formula & symmetry & case & method & mean P–Ge distance over 4 neighbors of the defect P atom in a 64-site cell with one k-point [Å] \\
\hline
diamond-cubic germanium & Fd3̄m & phosphorus on a lattice site (PGe), at the measured lattice, charge +1, Td symmetry & PBEsol & 2.422 \\